DFT results

PBEsol gives a Cd substitutional on Si in 3C-SiC (charge -2) (remark: from a small supercell, whose images affect the defect strongly) a shortest Cd–C distance around Cd (×4) of 2.14 angstrom and a radial force constant kr between Cd and each of its 4 nearest C neighbours of 9.0 eV/Å².

r2SCAN-D4/SMD//B3LYP-D4 predicts that the Ge–H bond-breaking reaction between HF and the GeH(GeH3)(OH)–H cluster model of Ge in water (3 further explicit waters, etchant at 1 mol/L, direct path with no adduct) (remark: this method missed its lab check; the change with temperature is unreliable; ωB97M-V's barriers for Ge and SiGe are far above those from measured etch rates) has a log10 of the reaction rate per bond in 1/s from the Eyring equation at 80 °C with 1 M etchant of -3.8.

scalar-relativistic ωB97M-V gives an isolated pair of neutral O and Cs atoms (lowest electronic state found, relative to the separate atoms) (remark: not checked against measurements) an interaction energy at a separation of 1.1 Å of 41.79 eV, an interaction energy at a separation of 1.2 Å of 23.88 eV, an interaction energy at a separation of 1.3 Å of 13.11 eV, an interaction energy at a separation of 1.4 Å of 6.682 eV, an interaction energy at a separation of 1.5 Å of 2.854 eV and an interaction energy at a separation of 1.6 Å of 0.549 eV.

r²SCAN gives As on Ge's site at the 30° Shockley partial in Ge [Fd-3m] (Burgers vector 1/6⟨112⟩, line along ⟨110⟩, glide plane (111), core structure: glide set, with its core atoms paired along the line, one defect per 16.1 Å of line) a d_min(As–X) in bulk, X = any neighboring atom, charge state +1 of 2.5 angstrom and a Löwdin charge of As in the bulk, charge state +1 of 0.08 e.

scalar-relativistic LDA predicts that an isolated pair of neutral Y and Nb atoms (lowest electronic state found, spin-unrestricted) (remark: unlike r2SCAN's) has a number of excess majority-spin electrons at a distance of 0.3 Å of 2, a number of excess majority-spin electrons at a distance of 0.4 Å of 0.00, a number of excess majority-spin electrons at a distance of 1.3 Å of 2, a number of excess majority-spin electrons at a distance of 1.4 Å of 2, a number of excess majority-spin electrons at a distance of 1.5 Å of 2 and a number of excess majority-spin electrons at a distance of 1.6 Å of 2.

transition-state theory on HSE06-D3(BJ)//r2SCAN+rVV10 predicts that bis(cyclopentadienyl)dihydridomolybdenum adsorbed on OH-terminated amorphous Al2O3 (7.2 OH nm⁻²) (1.11 nm² cell, gas at 10 Pa) (remark: not checked against measurements; one patch of a glass that a learned potential made; the slab has a lower form) has a log10(θ) at adsorption-desorption equilibrium for the intact molecule, 250 °C, reactions ignored of -2.5.

r2SCAN molecular dynamics gives one impact of a neutral 6.8 eV Xe atom on clean (111) surface of platinum (incident at 45° from the normal, on a line that passes 0.70 Å from Pt at the top and 1.57 Å from Pt at the top, slab at 0 K) (remark: not checked against measurements; one trajectory, not a mean) a number of slab bonds that remain broken of 0.00.

r²SCAN predicts that a Ga atom (bonded to 4 O; 3.63 Å from the defect) at interstitial H (charge -1; as a hydroxyl; nearest metals Zn at 2.3 Å, In at 2.4 Å, Zn at 2.4 Å, Zn at 2.5 Å and Zn at 2.8 Å) in amorphous InGaZnO4 (remark: not checked against measurements; a learned potential made the glass; it may ionize in a larger cell; metals trap two of the electrons, and in HSE06 such forms are almost never as stable as charge +1; includes a lasting rearrangement of the glass; without the cell's charged background, about 0.2 eV higher per unit of positive charge; with the core hole its sign may differ) has an initial-state contribution to the Ga 1s binding energy shift from the average over Ga atoms in the defect-free film of -0.09 eV and an initial-state Ga 1s core-level binding energy shift relative to the same atom in the defect-free structure of 0.07 eV.